baddeleyite-type HfO2, indium substituting for hafnium paired with niobium substituting for hafnium (InHf–NbHf), charge -1, spin 1/2, about C1 symmetry, nucleus: Hf with 7 O at 2.05 to 2.25 Å, 3.4 Å from the atom with the most spin / DD-PBE0 on HSE06 geometries / net spin on the atom (in its Voronoi cell): 0.006 electrons
4H-SiC (#186), boron substituting for silicon paired with chlorine substituting for carbon (BSi–ClC), 4H polytype, charge +1, spin 1/2, on the hexagonal site of C and the quasi-cubic site of Si, about C1 symmetry, nucleus: Si with 4 C at 1.89 to 1.91 Å and 1 Si at 2.64 Å, 2.64 Å from the atom with the most spin / r²SCAN on HSE06 geometries / net spin on the atom (in its Voronoi cell): 0.054 electrons